Computed values

formula	space group	system	method	remark	result
gold interstitial in amorphous Si$_3$N$_4$	-	mean over cells' lowest sites	PBEsol on r2SCAN geometries	not checked against measurements; a learned potential made the glass; the guest binds to a flaw of the glass in some cells; charge or spin leaves the guest in some cells; inside a band	(+/2+) CTL above the VBM -0.29 eV
4H-SiC	-	pair made of a F interstitial defect and a Si vacancy, on the hexagonal site of Si, net spin 1 μB at charge 0 and 2 μB at charge -1	r²SCAN	the spin is unsure; may be a broken-symmetry spin state; this method missed its lab check	acceptor ionization energy (−/0) 1.44 eV; (−/0) CTL below the CBM 1.16 eV
ordered Hf$_{0.5}$Zr$_{0.5}$O$_2$	P$\bar{1}$	Mn interstitial defect, an ordered alloy	r2SCAN with HSE06 band edges	a lower state may be missing; less sure for a partly filled d or f shell; a charge may not be stable; the carriers may be the host's own; the host's gap may be too narrow	(2−/−) CTL above the VBM 5.10 eV; (2−/−) CTL below the CBM 0.28 eV
P on N's site in free-standing monolayer ZrNCl (β)	-	-	dielectric-dependent range-separated hybrid r2SCAN	such values missed their lab check	(0/2+) CTL above the VBM 1.84 eV; (0/2+) CTL below the CBM 2.04 eV; vacuum-referenced (+2/0) charge transition level -6.13 eV
monoclinic ZrO2	P21/c	As on O's site, on the O site with 3 Zr neighbours at a mean 2.09 Å, net spin 0 μB at charge +7 and 1 μB at charge +6	r²SCAN	it has rearranged away from the named sites; one charge is never the lowest (negative U); an unsure charge correction; this method missed its lab check	(6+/7+) CTL above the VBM 1.42 eV; (6+/7+) CTL below the CBM 2.73 eV
monoclinic As$_2$Te$_3$	-	Pd interstitial defect	HSE	a lower state may be missing; spin-orbit coupling matters here, and is left out; less sure for a partly filled d or f shell; a charge may not be stable; this method missed its lab check	(+/2+) CTL above the VBM 0.08 eV; (+/2+) CTL below the CBM 0.65 eV; (0/+) CTL above the VBM 0.16 eV; donor ionization energy (0/+) 0.57 eV
cristobalite-like GeSe2	I-42d	Ba on Ge's site	r2SCAN+rVV10 with HSE06 band edges	a charge may not be stable	(+/2+) CTL above the VBM 0.51 eV; (+/2+) CTL below the CBM 1.86 eV; (0/+) CTL above the VBM 0.71 eV; donor ionization energy (0/+) 1.66 eV
monoclinic HfO$_2$	P2$_1$/c	pair made of an O vacancy and Ca on the Hf site, on the O site with 3 Hf neighbours at a mean 2.08 Å, net spin 0 μB at charge +2 and 1 μB at charge +1, in a metastable form at charge +1	HISS	one charge is never the lowest (negative U); this method missed its lab check	(+/2+) CTL above the VBM 4.52 eV; (+/2+) CTL below the CBM 2.05 eV
zircon-type ZrSiO$_4$	-	Mn interstitial defect	r2SCAN with HSE06 band edges	a lower state may be missing; less sure for a partly filled d or f shell; the carriers may be the host's own; a charge may not be stable; the host's gap may be too narrow	(3−/0) CTL above the VBM 5.92 eV; (3−/0) CTL below the CBM 0.53 eV
ordered ZnSe$_{0.25}$S$_{0.75}$	P$\bar{4}$3m	Mo interstitial defect, an ordered alloy	G₀W₀@r2SCAN + r2SCAN relaxation energies	a lower state may be missing; less sure for a partly filled d or f shell; the host's gap may be too narrow; not converged with the cell's size; not checked against measurements	(0/+) CTL above the VBM 2.73 eV
ordered Ga$_{0.125}$Al$_{0.875}$N	Cm	Mn on the Ga site, an ordered alloy	DD-RSH-CAM	less sure for a partly filled d or f shell; a charge may not be stable; this method missed its lab check	(2+/3+) CTL above the VBM 0.05 eV; (2+/3+) CTL below the CBM 5.94 eV
cubic Y$_2$O$_3$	-	Ge on the Y site, on the Y site with 6 O neighbours at a mean 2.28 Å, net spin 1 μB at charge -2 and 0 μB at charge -3	DD-r2SCAN	-	(3−/2−) CTL above the VBM 6.12 eV; (3−/2−) CTL below the CBM 0.70 eV